Q: What does DFT-PBEsol give for randomly distributed substitutional Si on Pd sites in Pd2Si [P-62m] (5.8 per 100 lattice sites, or 9% of the Pd sites) (remark: many defects may have changed form on relaxing; a cell changed shape, which a film might not allow)?
A: The minimum Si–Si nearest-neighbor distance is 2.32 Å, the shortest Si–Pd distance is 2.33 Å and the minimum Pd–Pd nearest-neighbor distance is 2.71 Å.